Crystal, Symmetry, System, expt., Functional, Remark, Result
Ba3SnN, P63/mmc, (21-30) surface, -, r²SCAN+rVV10, -, surface energy 0.59 J/m2
Zr2NbH6, "I4/mmm, No. 139", -, -, r2SCAN, -, net magnetic moment 0.00 μB/atom
Mo2Ni3Si Laves phase, -, -, -, r2SCAN, the magnetic order is undecided, net magnetic moment 0.00 μB/atom
K2AlH5, P4/mmm, -, -, r2SCAN, -, energy to give off H2 0.89 eV per molecule; mass that the first step gives off as H2 0.91 %
CaNiAs2, "P21/m, No. 11", -, -, r2SCAN, -, formation energy -0.78 eV/atom
CuGa3P2Se2, P-4m2, -, -, "a learned potential, Reuss's bound at 300 K, on a structure that the potential relaxed and DFT didn't", -, Reuss bulk modulus at 300 K by a learned potential 79.5 GPa
Sn3Se4, "Pbam, No. 55", -, -, r²SCAN+rVV10, -, volume 28.6 Å³/atom
orthorhombic PtSi, "Pnma, No. 62", -, -, HSE06, -, bulk modulus in HSE06 197 GPa; shear modulus in HSE06 80.3 GPa; Young's modulus in HSE06 212 GPa
CaLaPt, "P4/mmm, No. 123", -, -, r2SCAN, -, volume 33.3 Å³/atom
ordered HgSe0.25S0.75(110) slab, "Pmn21, No. 31", -, -, r²SCAN+rVV10, -, surface energy 0.27 J/m2
laitakarite (Bi4Se3), -, -, -, HSE06 with spin-orbit coupling, -, computed band gap 0.00 eV
ScAlO3 perovskite, "Pnma, No. 62", -, -, "HSE06's gap, shifted by Allen-Heine-Cardona theory (r²SCAN) and a learned potential's expansion (of a structure that only it relaxed)", -, "band gap at 300 K, with r2SCAN's phonons 5.81 eV"
V5S8, "C2/m, No. 12", -, -, r2SCAN, -, volume 17.4 Å³/atom
PbZrO4, "I41/a, No. 88", -, -, HSEsol, -, volume 11.7 Å³/atom
Mn3Co8Si5, "Pm-3m, No. 221", "j: 0.3, double counting: fixed, bands: pbesol, kelvin: 600", -, "PBEsol+DMFT at 600 K with J = 0.3 eV and a fixed double counting, paramagnetic", -, paramagnet's gap by DMFT 0.0 eV; paramagnet's largest lasting local moment along one axis by DMFT 1.86 μB; largest instantaneous local moment along one axis by DMFT 2.40 μB
Nb3B2(211) slab, "P4/mbm, No. 127", -, -, r2SCAN, -, surface energy 3.13 J/m2
La3VO6, Cmc21, -, -, r²SCAN+U, -, lead of the best altermagnetic order over the best other -0.9 meV per magnetic atom
3C-SiC, F-43m, -, -, r2SCAN, -, net magnetic moment 0.00 μB/atom
CaO3, Aea2, -, -, HSE06, -, net magnetic moment 0.00 μB/atom
Sc2TeO6, "P321, No. 150", -, -, r2SCAN, -, computed band gap 3.72 eV
RbOH, "P21/m, No. 11", -, formation enthalpy = -1.464 eV/atom (298 K), r2SCAN, -, formation energy -1.39 eV/atom
CaAgF3, "R3c, No. 161", -, -, AFQMC on cohesion (against r²SCAN), -, correction by AFQMC to the cohesive energy -0.08 eV per atom
chalcopyrite CdSnSb2, -, -, -, r²SCAN+rVV10, -, formation energy -0.05 eV/atom
ordered Sr0.5Ca0.5O, "P4/mmm, No. 123", -, -, diffusion Monte Carlo on cohesion (with LDA's fixed nodes), -, cohesive energy by diffusion Monte Carlo 5.30 eV per atom